Computed values

formula  system  method  remark  result
an isolated pair of neutral Cr and Hg atoms  lowest electronic state found, relative to the separate atoms  scalar-relativistic LDA  not checked against measurements  pair interaction energy at an interatomic distance of 0.7 Å 749.7 eV; pair interaction energy at an interatomic distance of 0.8 Å 437.8 eV; pair interaction energy at an interatomic distance of 0.9 Å 267.0 eV; pair interaction energy at an interatomic distance of 1 Å 168.1 eV; pair interaction energy at an interatomic distance of 1.1 Å 108.6 eV; pair interaction energy at an interatomic distance of 1.2 Å 72.01 eV
an isolated pair of neutral Be and Xe atoms  lowest electronic state found, relative to the separate atoms  scalar-relativistic LDA  not checked against measurements  pair interaction energy at an interatomic distance of 2.6 Å 0.323 eV; pair interaction energy at an interatomic distance of 2.8 Å 0.135 eV; pair interaction energy at an interatomic distance of 3 Å 0.027 eV; pair interaction energy at an interatomic distance of 3.25 Å -0.039 eV; pair interaction energy at an interatomic distance of 3.5 Å -0.061 eV; pair interaction energy at an interatomic distance of 3.75 Å -0.062 eV
bromine–lanthanum neutral-atom pair in isolation  lowest electronic state found, relative to the separate atoms  scalar-relativistic PBE0  not checked against measurements  pair interaction energy at an interatomic distance of 0.3 Å 11388.8 eV; pair interaction energy at an interatomic distance of 0.35 Å 7734.1 eV; pair interaction energy at an interatomic distance of 0.4 Å 5290.0 eV; pair interaction energy at an interatomic distance of 0.45 Å 3745.6 eV; pair interaction energy at an interatomic distance of 0.5 Å 2749.2 eV; pair interaction energy at an interatomic distance of 0.6 Å 1588.8 eV
niobium–bismuth neutral-atom pair in isolation  lowest electronic state found, relative to the separate atoms  scalar-relativistic r²SCAN  not checked against measurements  pair interaction energy at an interatomic distance of 0.4 Å 7794.2 eV; pair interaction energy at an interatomic distance of 0.45 Å 5455.3 eV; pair interaction energy at an interatomic distance of 0.5 Å 3919.4 eV; pair interaction energy at an interatomic distance of 0.6 Å 2174.8 eV; pair interaction energy at an interatomic distance of 0.7 Å 1276.1 eV; pair interaction energy at an interatomic distance of 0.8 Å 764.2 eV
neon–iridium neutral-atom pair in isolation  lowest electronic state found, relative to the separate atoms  scalar-relativistic PBE0  not checked against measurements  pair interaction energy at an interatomic distance of 0.6 Å 618.5 eV; pair interaction energy at an interatomic distance of 0.7 Å 353.9 eV; pair interaction energy at an interatomic distance of 0.8 Å 213.5 eV
an isolated pair of neutral Li and Co atoms  lowest electronic state found, relative to the separate atoms  scalar-relativistic CCSD(T)  not checked against measurements  pair interaction energy at an interatomic distance of 0.07 Å 10047.1 eV; pair interaction energy at an interatomic distance of 0.1 Å 5903.7 eV; pair interaction energy at an interatomic distance of 0.125 Å 4138.7 eV; pair interaction energy at an interatomic distance of 0.15 Å 3041.3 eV; pair interaction energy at an interatomic distance of 0.2 Å 1771.7 eV; pair interaction energy at an interatomic distance of 0.25 Å 1093.7 eV
lithium–indium neutral-atom pair in isolation  lowest electronic state found, relative to the separate atoms  scalar-relativistic LDA  not checked against measurements  pair interaction energy at an interatomic distance of 0.1 Å 9838.3 eV; pair interaction energy at an interatomic distance of 0.125 Å 6780.9 eV; pair interaction energy at an interatomic distance of 0.15 Å 4932.1 eV; pair interaction energy at an interatomic distance of 0.2 Å 2927.6 eV; pair interaction energy at an interatomic distance of 0.25 Å 1886.9 eV; pair interaction energy at an interatomic distance of 0.3 Å 1256.7 eV
carbon–yttrium neutral-atom pair in isolation  lowest electronic state found, relative to the separate atoms  scalar-relativistic Hartree-Fock  not checked against measurements  pair interaction energy at an interatomic distance of 0.4 Å 973.5 eV; pair interaction energy at an interatomic distance of 0.45 Å 706.3 eV; pair interaction energy at an interatomic distance of 0.5 Å 525.5 eV; pair interaction energy at an interatomic distance of 0.6 Å 308.4 eV; pair interaction energy at an interatomic distance of 0.7 Å 187.1 eV; pair interaction energy at an interatomic distance of 0.8 Å 112.7 eV
an isolated pair of neutral H and Ag atoms  lowest electronic state found, relative to the separate atoms  scalar-relativistic CCSD(T)  not checked against measurements  pair interaction energy at an interatomic distance of 0.05 Å 8838.9 eV; pair interaction energy at an interatomic distance of 0.07 Å 5520.8 eV; pair interaction energy at an interatomic distance of 0.1 Å 3212.7 eV; pair interaction energy at an interatomic distance of 0.125 Å 2218.7 eV; pair interaction energy at an interatomic distance of 0.15 Å 1609.6 eV; pair interaction energy at an interatomic distance of 0.2 Å 947.2 eV
rhodium–lanthanum neutral-atom pair in isolation  lowest electronic state found, relative to the separate atoms  scalar-relativistic Hartree-Fock  not checked against measurements  pair interaction energy at an interatomic distance of 1.4 Å 36.62 eV; pair interaction energy at an interatomic distance of 1.5 Å 21.51 eV; pair interaction energy at an interatomic distance of 1.6 Å 12.08 eV; pair interaction energy at an interatomic distance of 1.8 Å 2.935 eV; pair interaction energy at an interatomic distance of 2 Å 0.225 eV
an isolated pair of neutral He and Ge atoms  lowest electronic state found, relative to the separate atoms  scalar-relativistic Hartree-Fock  not checked against measurements  pair interaction energy at an interatomic distance of 1.3 Å 3.705 eV; pair interaction energy at an interatomic distance of 1.4 Å 2.562 eV; pair interaction energy at an interatomic distance of 1.5 Å 1.813 eV; pair interaction energy at an interatomic distance of 1.6 Å 1.306 eV; pair interaction energy at an interatomic distance of 1.8 Å 0.699 eV; pair interaction energy at an interatomic distance of 2 Å 0.377 eV
titanium–thallium neutral-atom pair in isolation  lowest electronic state found, relative to the separate atoms  scalar-relativistic r²SCAN  not checked against measurements; r2SCAN's free Ti atom has a configuration that isn't the lowest in CCSD(T); lacks spin-orbit coupling, which matters here  pair interaction energy at an interatomic distance of 1 Å 180.8 eV; pair interaction energy at an interatomic distance of 1.1 Å 119.3 eV; pair interaction energy at an interatomic distance of 1.2 Å 79.86 eV; pair interaction energy at an interatomic distance of 1.3 Å 53.86 eV; pair interaction energy at an interatomic distance of 1.4 Å 36.49 eV; pair interaction energy at an interatomic distance of 1.5 Å 24.77 eV
an isolated pair of neutral Co and Pb atoms  lowest electronic state found, relative to the separate atoms  scalar-relativistic CCSD(T)  not checked against measurements; lacks spin-orbit coupling, which matters here  pair interaction energy at an interatomic distance of 1 Å 191.1 eV; pair interaction energy at an interatomic distance of 1.1 Å 123.3 eV; pair interaction energy at an interatomic distance of 1.2 Å 79.67 eV; pair interaction energy at an interatomic distance of 1.4 Å 32.70 eV; pair interaction energy at an interatomic distance of 1.5 Å 20.66 eV; pair interaction energy at an interatomic distance of 1.6 Å 13.08 eV
cobalt–barium neutral-atom pair in isolation  lowest electronic state found, relative to the separate atoms  scalar-relativistic LDA  not checked against measurements  pair interaction energy at an interatomic distance of 2.2 Å -3.233 eV
calcium–lutetium neutral-atom pair in isolation  lowest electronic state found, relative to the separate atoms  scalar-relativistic PBE0  not checked against measurements  pair interaction energy at an interatomic distance of 1.3 Å 42.00 eV; pair interaction energy at an interatomic distance of 1.4 Å 28.91 eV; pair interaction energy at an interatomic distance of 1.5 Å 20.07 eV; pair interaction energy at an interatomic distance of 1.6 Å 14.08 eV; pair interaction energy at an interatomic distance of 1.8 Å 7.189 eV; pair interaction energy at an interatomic distance of 2 Å 3.759 eV
bromine–tin neutral-atom pair in isolation  lowest electronic state found, relative to the separate atoms  scalar-relativistic r²SCAN  not checked against measurements  pair interaction energy at an interatomic distance of 1.3 Å 57.55 eV; pair interaction energy at an interatomic distance of 1.4 Å 37.98 eV; pair interaction energy at an interatomic distance of 1.5 Å 24.53 eV; pair interaction energy at an interatomic distance of 1.6 Å 15.22 eV; pair interaction energy at an interatomic distance of 1.8 Å 4.342 eV; pair interaction energy at an interatomic distance of 2 Å -0.683 eV